## Au₂GaAl₂ (Cmc2₁, No. 36)
SevenNet-l3i5 (machine-learned potential) results
remark: doubtful: it relaxed to a cell whose proportions differ from the given one's by over 8%
shear modulus (Hill average): 6.73 GPa
Young's modulus (Hill average): 19.58 GPa
Poisson's ratio (Hill average): 0.455
longitudinal speed of sound in a polycrystal: 2.933 km/s
transverse speed of sound in a polycrystal: 0.841 km/s
elastic Debye temperature: 108.8 K

## Pb₂Cd₃SnS₆ (P3m1, No. 156)
PBEsol results
shear modulus (Hill average): 31.15 GPa
Young's modulus (Hill average): 81.56 GPa
elastic constant C11: 108.9 GPa
elastic constant C12: 49.89 GPa
elastic constant C13: 54.72 GPa

## CuZnHgBTe4 (I-4)
PET-OMAD-S (machine-learned potential) results
shear modulus (Hill average): 23.60 GPa
Young's modulus (Hill average): 62.21 GPa
elastic constant C11: 79.87 GPa
elastic constant C12: 49.00 GPa
elastic constant C13: 46.34 GPa
elastic constant C33: 71.52 GPa

## K₃Rb₃H₄Br₂ (C2, No. 5)
PBEsol results
shear modulus (Hill average): 7.30 GPa
Young's modulus (Hill average): 18.40 GPa
Poisson's ratio (Hill average): 0.261
longitudinal speed of sound in a polycrystal: 2.988 km/s
transverse speed of sound in a polycrystal: 1.700 km/s

## YLu₂As₃ (I4/mmm, No. 139)
SevenNet-l3i5 (machine-learned potential) results
shear modulus (Hill average): 42.69 GPa
Young's modulus (Hill average): 108.6 GPa
elastic constant C11: 133.6 GPa
elastic constant C12: 67.28 GPa
elastic constant C13: 37.82 GPa
elastic constant C33: 163.1 GPa

## cubic perovskite BaSiO₃
GAM results
shear modulus (Hill average): 104.2 GPa
Young's modulus (Hill average): 257.5 GPa
elastic constant C11: 214.5 GPa
elastic constant C12: 135.8 GPa
elastic constant C44: 195.2 GPa

## Au₃NbSe₃Te (R3m, No. 160)
PET-OMat-S+D3(BJ) (machine-learned potential) results
shear modulus (Hill average): 17.70 GPa
Young's modulus (Hill average): 44.55 GPa
elastic constant C11: 57.88 GPa
elastic constant C12: 21.07 GPa
elastic constant C13: 19.36 GPa
elastic constant C33: 44.16 GPa

## ScZrFeGe₂ (C2/m, No. 12)
MACE-MPA-0 (machine-learned potential) results
shear modulus (Hill average): 61.18 GPa
Young's modulus (Hill average): 156.8 GPa
Poisson's ratio (Hill average): 0.281
longitudinal speed of sound in a polycrystal: 5.542 km/s
transverse speed of sound in a polycrystal: 3.057 km/s
elastic Debye temperature: 393.6 K

## Ag2CdSiSe3Te (Cm), at 0.5 GPa
PBEsol results
shear modulus (Hill average): 14.68 GPa
Young's modulus (Hill average): 40.28 GPa
Poisson's ratio (Hill average): 0.372
longitudinal speed of sound in a polycrystal: 3.542 km/s
transverse speed of sound in a polycrystal: 1.598 km/s

## HfTiNbGe (P4mm, No. 99)
PET-MAD-S 1.6 (machine-learned potential) results
shear modulus (Hill average): 40.36 GPa
Young's modulus (Hill average): 109.0 GPa
elastic constant C11: 145.9 GPa
elastic constant C12: 115.9 GPa
elastic constant C13: 95.89 GPa
elastic constant C33: 181.0 GPa

## Cu₂HgSnSeTe₃ (Cm, No. 8)
SevenNet-0 (machine-learned potential) results
shear modulus (Hill average): 10.43 GPa
Young's modulus (Hill average): 29.07 GPa
Poisson's ratio (Hill average): 0.394
longitudinal speed of sound in a polycrystal: 3.068 km/s
transverse speed of sound in a polycrystal: 1.284 km/s
elastic Debye temperature: 139.4 K

## Ca₈Rh (Fm3̄m, No. 225)
PET-OMat-S (machine-learned potential) results
shear modulus (Hill average): 8.55 GPa
Young's modulus (Hill average): 22.21 GPa
elastic constant C11: 25.06 GPa
elastic constant C12: 15.07 GPa
elastic constant C44: 12.25 GPa
Poisson's ratio (Hill average): 0.299